DFT results

compound & symmetry & case & functional & density of states within about 0.2 eV of the Fermi energy [states/eV per atom] & strain energy E$_s$ [meV atom⁻¹] & σ (uniaxial, tension positive) [GPa] \\
\hline
NiSi$_2$P$_3$ & Imm2, no. 44 & -3% uniaxial deformation along [001] & PBEsol & 0.265 & 5.384 & -3.056 \\